formula & symmetry & system & functional & remark & maximum zone-center phonon frequency (no LO-TO splitting) [1/cm] \\
\hline
Pt2Mo-type MoNi2 & Immm, orthorhombic & -4.5% biaxial strain in the (001) plane, other dimensions held & DFT (PBEsol) & without LO-TO splitting & 322 \\
TiNbNi2Zn2 & P-3m1 & +2% uniaxial strain along [1-100] & PET-OMat-S (machine-learned potential) & without LO-TO splitting & 314 \\
In3As2Sb & P31m, trigonal & - & r2SCAN meta-GGA & without LO-TO splitting & 220 \\
Hf3BN2 & Immm, orthorhombic & -2.25% biaxial strain in the (001) plane & CHGNet 0.3.0 (machine-learned potential) & without LO-TO splitting & 571 \\
MoW5 & C2/m, monoclinic & - & DFT (PBEsol) & without LO-TO splitting & 251 \\
BaYZn4 & Immm, orthorhombic & on the lattice of CaYZn4 & MACE-MPA-0 (machine-learned potential) & without LO-TO splitting & 180 \\
MgAs2O6 & P-31m, trigonal & -2.4% uniaxial strain along [11-20], other dimensions held & DFT (PBEsol) & without LO-TO splitting & 745 \\
CdPb2HgS3Se & Pm & - & r2SCAN meta-GGA & without LO-TO splitting & 297 \\
Li2HgI4 & P-42m, tetragonal & - & DFT (PBEsol) & without LO-TO splitting & 321 \\
In2Te3 & P21/m, monoclinic & - & SevenNet-0 (machine-learned potential) & without LO-TO splitting & 179 \\
ordered Cd0.4Hg0.4Zn0.2Se & Cm, monoclinic & - & PET-OMAD-S (machine-learned potential) & without LO-TO splitting & 208 \\
VPd7 & I4/mmm, tetragonal & - & PET-OMAD-S (machine-learned potential) & without LO-TO splitting & 238 \\
HfPdAgGa & F-43m, cubic & - & vdW-DF2 & without LO-TO splitting & 123 \\
HfTi2S6 & P-31m, trigonal & - & r2SCAN+D3(BJ) & without LO-TO splitting & 358 \\
PdSn2 & Fm-3m, cubic & -1.5% uniaxial strain along [001] & r2SCAN meta-GGA & without LO-TO splitting & 140 \\
GeSi5C2 & Amm2 & at 1.5 GPa & GFN1-xTB (tight binding) & without LO-TO splitting & 533 \\
MgScAgNi & F-43m & on the lattice of MgScPdNi & SOGGA & without LO-TO splitting & 301 \\
Tl2ZrF6 & P-3m1 & +3% biaxial strain in the (0001) plane & DFT (PBEsol) & without LO-TO splitting & 559 \\
AgGaSe2O8 & C2/m, monoclinic & - & r2SCAN meta-GGA & without LO-TO splitting & 960 \\
orthorhombic PbBr2 & - & at 4 GPa & PET-OMAD-S (machine-learned potential) & without LO-TO splitting & 153 \\
Heusler TiCu2Al & - & -1.5% uniaxial strain along [110] & HISS & without LO-TO splitting & 313 \\
Ta2Nb2CN & P3m1, trigonal & +1% biaxial strain in the (0001) plane & DFT (PBEsol) & without LO-TO splitting & 640 \\
In5Al2P4As3 & R3m, rhombohedral & +2.4% biaxial strain in the (0001) plane, other dimensions held & PET-OMAD-S+D3(BJ) (machine-learned potential) & without LO-TO splitting & 425 \\
MnIn & P6/mmm, hexagonal & +2% uniaxial strain along [11-20] & DFT (PBEsol) & without LO-TO splitting & 252 \\